DFT results

* silyl-transfer reaction GaF$_3$ + Si$_2$Cl$_6$ → Ga(SiCl$_3$)F$_2$ + SiCl$_3$F in the gas phase: ωB97X-D3(BJ) d(Ga-F) for the reacting bond of reactant 1 1.73 angstrom, Ga–F Mayer bond order in the first reactant (reacting bond) 1.06, q$_{Hirshfeld}$(Ga) in the first reactant 0.83 e, length of the reacting Si–Si bond in the second reactant 2.31 angstrom, Mayer bond order of the reacting Si–Si bond in the second reactant 0.90, reaction-site Si charge in the second reactant from Hirshfeld population analysis 0.24 e